First-principles data

According to MACE-MPA-0 (machine-learned potential), Cd3 Mg3 Se5 Te1 (space group P3m1) has an incompressibility of 41 GPa. According to hybrid DFT (HSE06), Au3 Ca2 Ga1 (space group Pmm2) has an incompressibility of 59 GPa. According to SOGGA, LaAu4In (space group F-43m) has an incompressibility of 124 GPa. According to DFT (PBEsol), Ag1 Al1 S4 Si1 (space group I-4) has an incompressibility of 42 GPa.